When RuZrVN2 in R3m (on the lattice of RuZrNbN2) is calculated with DFT-PBEsol, the density of states within about 0.2 eV of the Fermi energy is 0.673 states/eV per atom, the spin polarisation of the electronic states near the Fermi level is 6.07 % and the largest on-site spin moment is 0.924 μB.
When trigonal Ti6C in P-31m (at the lattice parameters of Hf6C) is calculated with DFT-HSE06, the density of states within about 0.2 eV of the Fermi energy is 0.323 states/eV per atom.
We ran DFT (LDA) on tetragonal Sn2Au2Sr in P4/nmm (remark: doubtful) and found that its density of states within about 0.2 eV of the Fermi energy is 0.402 states/eV per atom.
When hexagonal LaGe in P63/mmc (optimized from the NiAs prototype) is calculated with DFT-r2SCAN, the density of states within about 0.2 eV of the Fermi energy is 1.172 states/eV per atom and the structural energy difference relative to the Cmcm form is 368.8 meV per atom.
We ran DFT-r2SCAN on orthorhombic GaIn2P3 in Immm and found that its density of states within about 0.2 eV of the Fermi energy is 0.514 states/eV per atom.
When Ba2UCoO6 in Fm-3m is calculated with DFT-PBEsol (remark: doubtful), the density of states within about 0.2 eV of the Fermi energy is 0.557 states/eV per atom and the spin polarisation of the electronic states near the Fermi level is -97.45 %.
We ran vdW-DF2 on tetragonal TaSi3C2Ge2 in P-4m2 (remark: doubtful) and found that its density of states within about 0.2 eV of the Fermi energy is 0.397 states/eV per atom.
When cubic Ag3Zr in Pm-3m (at the lattice parameters of VAg3) is calculated with r²SCAN+SOC, the density of states within about 0.2 eV of the Fermi energy is 1.298 states/eV per atom.
We ran rVV10 on tetragonal GaCuSb in I4mm and found that its density of states within about 0.2 eV of the Fermi energy is 0.415 states/eV per atom and its Fermi-surface average of vF is 8.254 10⁵ m/s.
We ran DFT-PBEsol on tetragonal PdRh2Co4Cr in P-4m2 (remark: doubtful) and found that its density of states within about 0.2 eV of the Fermi energy is 1.320 states/eV per atom, its spin polarisation of the electronic states near the Fermi level is -40.88 % and its largest on-site spin moment is 1.625 μB.
When Sr5Cu in P4/mmm is calculated with r²SCAN+D3(BJ)-ATM, the density of states within about 0.2 eV of the Fermi energy is 1.031 states/eV per atom.
When tetragonal Au4W in I4/m (-1% strain applied along the [100] axis) is calculated with DFT-PBEsol (remark: doubtful: the average over energy may be far from the value at the Fermi level itself, and can even change the other way), the density of states within about 0.2 eV of the Fermi energy is 0.960 states/eV per atom.
We ran rVV10 on tetragonal Cu3Pd5 in P4/mmm (shear strain of +0.75% between the [100] and [001] directions) and found that its density of states within about 0.2 eV of the Fermi energy is 1.093 states/eV per atom.
When tetragonal InLi2Ce in P4/mmm (shear strain of +1.5% between the [001] and [100] directions) is calculated with DFT-r2SCAN, the density of states within about 0.2 eV of the Fermi energy is 1.150 states/eV per atom, the Fermi-surface average of vF is 2.481 10⁵ m/s, the strain energy is 0.497 meV per atom and the shear stress is 0.465 GPa.
When cubic PtHf3 in Pm-3n is calculated with DFT (LDA), the density of states within about 0.2 eV of the Fermi energy is 1.113 states/eV per atom.
When WC-type NbN (shear strain of +1.5% between the [0001] and [11-20] directions) is calculated with TASK, the density of states within about 0.2 eV of the Fermi energy is 0.076 states/eV per atom.
We ran r²SCAN+SOC on Zr3ReAl3Si2 in P-62m (+3% uniaxial strain along [0001], other dimensions held) and found that its density of states within about 0.2 eV of the Fermi energy is 0.512 states/eV per atom.
We ran vdW-DF-C09 on tetragonal Al4Ba in I4/mmm and found that its density of states within about 0.2 eV of the Fermi energy is 0.281 states/eV per atom.
When rhombohedral HfBaP2 in R-3m is calculated with DFT-r2SCAN, the density of states within about 0.2 eV of the Fermi energy is 0.132 states/eV per atom.
We ran DFT-PBEsol on tetragonal AgCo2 in I4/mcm (at the lattice parameters of Co2Cu) and found that its density of states within about 0.2 eV of the Fermi energy is 0.948 states/eV per atom, its spin polarisation of the electronic states near the Fermi level is -69.33 % and its largest on-site spin moment is 1.548 μB.
When trigonal Ti2SiCrC4 in P3m1 (at the lattice parameters of Ti2SiMoC4) is calculated with DFT-PBEsol, the density of states within about 0.2 eV of the Fermi energy is 0.258 states/eV per atom, the spin polarisation of the electronic states near the Fermi level is -4.49 %, the Voigt–Reuss–Hill shear modulus is 61.03 GPa, the Hill Young's modulus EH is 162.1 GPa, the elastic tensor component C11 is 274.4 GPa and the elastic tensor component C12 is 112.4 GPa.
We ran optB88-vdW on tetragonal LiCu2Au in I-4m2 (under biaxial strain of +2.4% in the (110) plane) and found that its density of states within about 0.2 eV of the Fermi energy is 0.271 states/eV per atom, its Fermi-surface average of vF is 9.728 10⁵ m/s, its strain energy is 7.469 meV per atom and its half-trace of the in-plane stress tensor (compression negative) is 3.718 GPa.
When W3Co2Al3 in P-62m (+2.4% biaxial strain in the (11-20) plane, other dimensions held) is calculated with DFT-HSE06, the density of states within about 0.2 eV of the Fermi energy is 0.407 states/eV per atom, the strain energy is 25.09 meV per atom and the half-trace of the in-plane stress tensor (compression negative) is 11.22 GPa.
When cubic W5Nb3 in Im-3m (under biaxial strain of -3.6% in the (001) plane) is calculated with DFT-r2SCAN, the density of states within about 0.2 eV of the Fermi energy is 0.438 states/eV per atom, the strain energy is 65.07 meV per atom and the half-trace of the in-plane stress tensor (compression negative) is -18.17 GPa.